Simulation summary

Formula & Space group & Theory & avg. m_h* [m₀] \\
\hline
tetragonal ZnBe2N2 & I4/mmm & r²SCAN, averaged at 300 K & 1.08 \\